Calculated properties

With one-shot HSE06 on r²SCAN+rVV10 orbitals and geometries, we obtain for a free-standing (100) film of 6 cation layers cut from non-polar orthorhombic (Pbcn) ZrO2 (indexed on a 5.0 × 5.6 × 5.2 Å cell, at -1.5% biaxial strain, bare) (remark: not checked against measurements) a ΔE_bulk of the parent crystal at the same strain vs. the strain-free m-phase (P21/c) of 132.2 meV per cation. Calculations on a free-standing (100) film of 6 cation layers cut from antipolar orthorhombic (Pbca) Hf0.5Zr0.5O2 (indexed on a 10.0 × 5.2 × 5.1 Å cell, Hf and Zr in alternate planes, at -3% biaxial strain, bare) with r²SCAN+rVV10 (remark: not checked against measurements) yield a ΔE_bulk of the parent crystal at the same strain vs. the strain-free m-phase (P21/c) of 104.8 meV per cation. Calculations on a (111) slab in vacuum with 5 cation layers cut from bulk rhombohedral HfO2 (space group R3) (indexed on a 5.1 × 5.1 × 5.1 Å cell, at -1.5% biaxial strain, bare, faces named by its polarization as cut) with r²SCAN+rVV10 (remark: not checked against measurements) yield a ΔE_bulk of the parent crystal at the same strain vs. the strain-free m-phase (P21/c) of 207.9 meV per cation.